Relaxed structures from a DFT study of the etch step *Zn + *SH + HF(g) + HF(g) → *Zn-F + HF(g) + H2S(g) (HF turning SH into H2S, with a second HF as the proton's relay) on zinc-blende ZnS(110), with one H2S for each top Zn, a third of them split into SH and H

They can include metastable forms and reference structures, such as a clean host or a free molecule. Learned potentials proposed many of the starting structures, and made any amorphous part.

A slab (F2H14S36Zn30), relaxed in r2SCAN+rVV10 with the first 24 atoms held:
82
Lattice="11.3905 0 0 0 10.7391 0 0 0 25" pbc="T T F"
S 1.895 3.932 6.009
S 5.694 3.935 6.002
S 9.492 3.94 6
S 1.895 9.301 6.009
S 5.688 9.309 6
S 9.487 9.304 6.002
Zn 0.001 4.998 6.58
Zn 3.793 4.993 6.576
Zn 7.592 4.996 6.572
Zn 3.789 10.368 6.58
Zn 7.589 10.366 6.572
Zn 11.387 10.363 6.576
Zn 5.689 2.686 7.943
Zn 9.492 2.686 7.937
Zn 5.689 8.055 7.937
Zn 9.491 8.056 7.943
Zn 1.89 2.691 7.958
Zn 1.901 8.06 7.958
S 3.791 1.343 8.073
S 7.591 1.341 8.067
S 11.386 1.336 8.069
S -0.001 6.712 8.073
S 3.794 6.706 8.069
S 7.59 6.71 8.067
S 1.895 4 9.927
S 5.703 4.013 9.901
S 9.489 3.996 9.919
S 1.884 9.384 9.913
S 5.692 9.365 9.915
S 9.488 9.361 9.923
Zn 3.787 5.348 9.977
Zn 7.612 5.364 9.971
Zn 11.384 5.354 9.983
Zn 3.802 10.719 9.98
Zn 7.593 10.718 9.976
Zn 11.363 10.733 9.977
Zn 5.696 2.598 11.727
S 11.374 1.364 11.836
S 7.593 6.726 11.839
Zn 1.89 7.996 11.763
S 3.786 1.326 11.858
S 7.602 1.301 11.88
Zn 1.898 2.722 11.882
Zn 9.462 2.723 11.875
S 3.8 6.711 11.852
S 11.382 6.683 11.884
Zn 5.692 8.11 11.881
Zn 9.509 8.089 11.879
S 5.651 4.124 13.563
S 1.957 9.547 13.577
Zn 11.36 5.182 13.675
Zn 7.716 5.34 13.667
Zn 3.594 5.382 13.733
Zn 7.628 10.544 13.685
Zn 11.266 10.719 13.668
Zn 4.031 0.112 13.845
S 1.864 3.917 13.839
S 5.717 9.291 13.841
S 9.451 3.907 13.853
S 9.536 9.268 13.855
H 5.515 3.282 14.617
H 1.94 8.775 14.68
H 6.869 7.795 14.995
H 0.871 2.3 15.109
H 8.176 2.287 15.171
H 10.754 7.659 15.22
S 0.011 1.369 15.638
H 6.352 1.516 15.637
S 7.488 6.74 15.636
S 7.676 1.149 15.729
S 4.003 1.481 15.66
S 11.272 6.511 15.744
S 3.725 6.618 15.689
H 1.172 6.934 15.719
H 6.273 6.252 15.994
H 0.998 0.646 16.211
H 4.424 0.524 16.508
H 3.28 5.684 16.546
H 4.014 8.212 16.774
F 1.538 9.489 16.894
H 2.454 9.383 17.127
F 3.975 9.026 17.308

A slab (F2H14S36Zn30), relaxed in r2SCAN+rVV10 with the first 24 atoms held:
82
Lattice="11.3905 0 0 0 10.7391 0 0 0 25" pbc="T T F"
S 1.895 3.932 6.009
S 5.694 3.935 6.002
S 9.492 3.94 6
S 1.895 9.301 6.009
S 5.688 9.309 6
S 9.487 9.304 6.002
Zn 0.001 4.998 6.58
Zn 3.793 4.993 6.576
Zn 7.592 4.996 6.572
Zn 3.789 10.368 6.58
Zn 7.589 10.366 6.572
Zn 11.387 10.363 6.576
Zn 5.689 2.686 7.943
Zn 9.492 2.686 7.937
Zn 5.689 8.055 7.937
Zn 9.491 8.056 7.943
Zn 1.89 2.691 7.958
Zn 1.901 8.06 7.958
S 3.791 1.343 8.073
S 7.591 1.341 8.067
S 11.386 1.336 8.069
S -0.001 6.712 8.073
S 3.794 6.706 8.069
S 7.59 6.71 8.067
S 1.893 3.998 9.928
S 5.708 4.01 9.907
S 9.488 3.99 9.922
S 1.884 9.385 9.908
S 5.689 9.366 9.915
S 9.49 9.367 9.923
Zn 3.79 5.34 9.971
Zn 7.615 5.365 9.971
Zn 11.381 5.35 9.985
Zn 3.801 10.722 9.98
Zn 7.59 10.719 9.977
Zn 11.365 10.737 9.981
Zn 1.888 7.96 11.725
S 11.385 1.361 11.846
Zn 5.693 2.621 11.756
S 3.803 6.693 11.846
S 7.602 6.743 11.829
S 3.785 1.34 11.853
S 7.592 1.307 11.88
Zn 1.897 2.745 11.903
Zn 9.465 2.714 11.879
S 11.375 6.663 11.896
Zn 5.684 8.098 11.872
Zn 9.523 8.094 11.876
S 1.962 9.496 13.545
S 5.632 4.173 13.577
Zn 7.712 5.334 13.636
Zn 11.346 5.134 13.688
Zn 7.627 10.565 13.682
Zn 11.301 10.716 13.672
Zn 4.002 0.087 13.798
Zn 3.538 5.398 13.767
S 5.718 9.303 13.83
S 1.851 3.889 13.877
S 9.425 3.887 13.854
S 9.543 9.294 13.852
H 2.034 8.664 14.607
H 5.635 3.406 14.687
H 6.813 7.737 15.057
H 10.671 7.627 15.151
H 8.237 2.269 15.265
H 4.394 7.669 15.273
S 7.649 6.786 15.593
S 0.236 1.289 15.682
H 1.638 1.323 15.682
S 3.823 1.389 15.664
S 11.193 6.51 15.739
S 3.492 6.736 15.654
H 1.086 6.95 15.699
S 7.727 1.103 15.755
H 6.444 1.548 15.808
H 6.659 6.112 16.206
H 0.192 0.224 16.506
H 4.111 0.389 16.519
F 6.483 3.844 16.743
H 4.332 5.802 17.089
H 5.792 4.303 17.215
F 4.789 5.301 17.81

A slab (F2H14S36Zn30), relaxed in r2SCAN+rVV10 with the first 24 atoms held:
82
Lattice="11.3905 0 0 0 10.7391 0 0 0 25" pbc="T T F"
S 1.895 3.932 6.009
S 5.694 3.935 6.002
S 9.492 3.94 6
S 1.895 9.301 6.009
S 5.688 9.309 6
S 9.487 9.304 6.002
Zn 0.001 4.998 6.58
Zn 3.793 4.993 6.576
Zn 7.592 4.996 6.572
Zn 3.789 10.368 6.58
Zn 7.589 10.366 6.572
Zn 11.387 10.363 6.576
Zn 5.689 2.686 7.943
Zn 9.492 2.686 7.937
Zn 5.689 8.055 7.937
Zn 9.491 8.056 7.943
Zn 1.89 2.691 7.958
Zn 1.901 8.06 7.958
S 3.791 1.343 8.073
S 7.591 1.341 8.067
S 11.386 1.336 8.069
S -0.001 6.712 8.073
S 3.794 6.706 8.069
S 7.59 6.71 8.067
S 1.896 4.001 9.926
S 5.704 4.017 9.898
S 9.488 3.993 9.923
S 1.883 9.377 9.921
S 5.689 9.361 9.918
S 9.491 9.367 9.917
Zn 11.369 -0.001 9.984
Zn 11.384 5.347 9.976
Zn 3.787 5.352 9.984
Zn 7.613 5.366 9.973
Zn 3.798 10.713 9.975
Zn 7.592 10.713 9.97
Zn 5.694 2.595 11.717
S 3.78 1.33 11.843
S 11.387 1.368 11.845
S 7.594 6.738 11.838
Zn 1.891 7.965 11.755
S 7.605 1.31 11.864
Zn 1.904 2.747 11.9
Zn 9.474 2.724 11.885
S 3.802 6.692 11.877
S 11.369 6.679 11.873
Zn 5.68 8.102 11.885
Zn 9.509 8.1 11.871
S 5.648 4.118 13.54
S 1.959 9.499 13.582
Zn 11.359 5.156 13.654
Zn 7.705 5.336 13.65
Zn 7.614 10.57 13.663
Zn 11.307 10.732 13.679
Zn 4.002 0.097 13.806
Zn 3.56 5.378 13.788
S 5.716 9.31 13.835
S 9.532 9.315 13.836
S 1.85 3.903 13.866
S 9.442 3.91 13.863
H 5.573 3.306 14.616
H 1.944 8.782 14.724
H 10.503 7.654 15.044
H 7.033 7.801 15.03
H 8.107 2.317 15.176
H 4.313 7.667 15.308
H 1.575 1.431 15.63
S 3.89 1.456 15.634
S 0.002 6.739 15.559
S 7.648 1.16 15.729
S 0.204 1.268 15.704
H 6.316 1.491 15.682
S 7.497 6.676 15.657
S 3.967 6.454 15.791
H 6.192 6.309 15.936
H 10.468 6.144 16.333
H 0.336 0.169 16.476
H 4.064 0.456 16.519
F 1.793 9.469 16.928
H 2.811 6.93 17.258
H 1.919 8.652 17.412
F 2.271 7.289 17.997

A slab (H12S36Zn30), relaxed in r2SCAN+rVV10 with the first 24 atoms held:
78
Lattice="11.3905 0 0 0 10.7391 0 0 0 25" pbc="T T F"
S 1.895 3.932 6.009
S 5.694 3.935 6.002
S 9.492 3.94 6
S 1.895 9.301 6.009
S 5.688 9.309 6
S 9.487 9.304 6.002
Zn 0.001 4.998 6.58
Zn 3.793 4.993 6.576
Zn 7.592 4.996 6.572
Zn 3.789 10.368 6.58
Zn 7.589 10.366 6.572
Zn 11.387 10.363 6.576
Zn 5.689 2.686 7.943
Zn 9.492 2.686 7.937
Zn 5.689 8.055 7.937
Zn 9.491 8.056 7.943
Zn 1.89 2.691 7.958
Zn 1.901 8.06 7.958
S 3.791 1.343 8.073
S 7.591 1.341 8.067
S 11.386 1.336 8.069
S -0.001 6.712 8.073
S 3.794 6.706 8.069
S 7.59 6.71 8.067
S 1.895 4 9.923
S 5.707 4.013 9.902
S 9.492 3.993 9.921
S 1.882 9.387 9.91
S 5.691 9.366 9.912
S 9.485 9.363 9.925
Zn 3.79 5.347 9.979
Zn 7.616 5.365 9.975
Zn 11.383 5.353 9.981
Zn 3.802 10.719 9.98
Zn 7.59 10.72 9.975
Zn 11.36 10.734 9.98
Zn 5.688 2.61 11.736
Zn 1.9 7.979 11.741
S 11.378 1.357 11.848
S 7.598 6.725 11.846
S 3.783 1.329 11.858
S 7.599 1.314 11.873
Zn 1.896 2.727 11.878
Zn 9.465 2.726 11.881
S 3.805 6.698 11.856
S 11.378 6.685 11.879
Zn 5.691 8.099 11.871
Zn 9.51 8.094 11.884
S 5.609 4.136 13.574
S 1.978 9.506 13.577
Zn 11.336 5.182 13.666
Zn 7.675 5.341 13.682
Zn 7.643 10.553 13.663
Zn 11.301 10.71 13.683
Zn 4.035 0.084 13.814
S 1.847 3.929 13.825
Zn 3.553 5.454 13.813
S 5.741 9.299 13.819
S 9.425 3.913 13.858
S 9.551 9.283 13.86
H 5.524 3.301 14.633
H 2.062 8.673 14.637
H 0.712 2.446 14.992
H 6.876 7.816 14.988
H 8.177 2.3 15.167
H 10.801 7.666 15.17
S 7.692 1.153 15.725
S 0.194 1.351 15.656
S 3.955 1.372 15.698
H 6.37 1.511 15.657
S 11.286 6.521 15.728
S 3.632 6.742 15.696
S 7.39 6.721 15.654
H 1.217 6.878 15.659
H 1.468 0.956 15.94
H 6.115 6.329 15.935
H 4.385 0.38 16.499
H 3.206 5.749 16.499

A slab (FH11S35Zn30), relaxed in r2SCAN+rVV10 with the first 24 atoms held:
77
Lattice="11.3905 0 0 0 10.7391 0 0 0 25" pbc="T T F"
S 1.895 3.932 6.009
S 5.694 3.935 6.002
S 9.492 3.94 6
S 1.895 9.301 6.009
S 5.688 9.309 6
S 9.487 9.304 6.002
Zn 0.001 4.998 6.58
Zn 3.793 4.993 6.576
Zn 7.592 4.996 6.572
Zn 3.789 10.368 6.58
Zn 7.589 10.366 6.572
Zn 11.387 10.363 6.576
Zn 5.689 2.686 7.943
Zn 9.492 2.686 7.937
Zn 5.689 8.055 7.937
Zn 9.491 8.056 7.943
Zn 1.89 2.691 7.958
Zn 1.901 8.06 7.958
S 3.791 1.343 8.073
S 7.591 1.341 8.067
S 11.386 1.336 8.069
S -0.001 6.712 8.073
S 3.794 6.706 8.069
S 7.59 6.71 8.067
S 1.884 4.005 9.924
S 5.707 4.022 9.896
S 9.501 3.992 9.923
S 1.883 9.385 9.914
S 5.694 9.358 9.91
S 9.483 9.357 9.936
Zn 3.781 5.344 9.976
Zn 7.627 5.36 9.972
Zn 11.379 5.372 9.997
Zn 3.804 10.709 9.962
Zn 7.592 10.72 9.98
Zn 11.357 10.729 9.977
Zn 5.697 2.621 11.729
S 3.782 1.348 11.814
S 11.38 1.353 11.843
Zn 1.906 8.001 11.759
Zn 5.699 8.042 11.834
S 7.597 1.315 11.876
Zn 1.887 2.737 11.88
Zn 9.468 2.731 11.892
S 3.79 6.686 11.858
S 7.616 6.696 11.858
S 11.383 6.707 11.903
Zn 9.5 8.106 11.915
S 5.611 4.128 13.574
S 1.973 9.555 13.621
Zn 4.073 0.008 13.659
Zn 11.253 0.002 13.689
Zn 11.335 5.17 13.671
Zn 7.705 5.28 13.683
Zn 7.613 10.595 13.702
S 1.854 3.918 13.837
Zn 3.557 5.446 13.833
S 5.754 9.238 13.777
S 9.459 3.878 13.877
S 9.518 9.31 13.895
H 5.534 3.287 14.623
H 2.088 8.678 14.648
H 0.853 2.421 15.018
H 6.878 7.742 14.999
F 4.397 1.194 15.132
H 4.272 7.739 15.171
H 10.824 7.658 15.193
H 5.804 1.194 15.455
S 0.108 1.424 15.645
S 7.238 1.217 15.676
S 11.295 6.507 15.746
S 3.604 6.703 15.727
S 7.424 6.671 15.669
H 1.227 6.865 15.698
H 6.177 6.231 15.989
H 1.221 0.821 16.106
H 7.173 0.162 16.507

A slab (FH11S35Zn30), relaxed in r2SCAN+rVV10 with the first 24 atoms held:
77
Lattice="11.3905 0 0 0 10.7391 0 0 0 25" pbc="T T F"
S 1.895 3.932 6.009
S 5.694 3.935 6.002
S 9.492 3.94 6
S 1.895 9.301 6.009
S 5.688 9.309 6
S 9.487 9.304 6.002
Zn 0.001 4.998 6.58
Zn 3.793 4.993 6.576
Zn 7.592 4.996 6.572
Zn 3.789 10.368 6.58
Zn 7.589 10.366 6.572
Zn 11.387 10.363 6.576
Zn 5.689 2.686 7.943
Zn 9.492 2.686 7.937
Zn 5.689 8.055 7.937
Zn 9.491 8.056 7.943
Zn 1.89 2.691 7.958
Zn 1.901 8.06 7.958
S 3.791 1.343 8.073
S 7.591 1.341 8.067
S 11.386 1.336 8.069
S -0.001 6.712 8.073
S 3.794 6.706 8.069
S 7.59 6.71 8.067
S 1.893 3.975 9.947
S 5.702 3.976 9.93
S 9.495 3.972 9.916
Zn 3.788 5.295 9.929
S 1.888 9.426 9.877
S 5.68 9.409 9.887
S 9.49 9.384 9.924
Zn 11.368 0.025 9.995
Zn 7.617 5.325 9.959
Zn 11.385 5.328 9.971
Zn 7.594 10.737 9.981
Zn 3.785 0.082 10.072
Zn 1.866 7.974 11.634
S 3.801 6.726 11.746
Zn 5.752 7.979 11.677
Zn 5.562 2.569 11.785
S 7.643 6.662 11.834
S 7.565 1.347 11.884
S 0.018 1.413 11.851
Zn 2.007 2.72 11.946
Zn 9.466 2.742 11.9
S 11.367 6.665 11.865
Zn 9.507 8.087 11.854
S 3.761 1.223 12.055
Zn 11.329 0.018 13.642
S 5.608 4.21 13.608
S 1.867 9.286 13.625
Zn 7.701 10.629 13.645
Zn 11.315 5.176 13.681
Zn 3.586 5.532 13.696
S 5.856 9.165 13.7
Zn 7.728 5.411 13.825
S 9.565 9.328 13.821
S 9.435 3.886 13.885
S 1.898 4.035 13.888
H 1.277 8.321 14.353
H 6.505 8.162 14.481
H 5.46 3.432 14.695
Zn 3.866 9.007 14.928
F 3.721 7.042 14.984
H 0.989 2.322 15.1
H 10.47 7.676 15.118
H 7.524 2.3 15.332
S 7.466 6.787 15.648
S 0.302 1.28 15.676
S 11.146 6.635 15.711
S 7.513 1.037 15.808
H 6.161 0.936 15.947
H 1.448 0.652 16.076
H 6.313 6.228 16.056
H 9.984 6.106 16.158
S 3.789 10.574 16.536
H 3.968 9.79 17.611
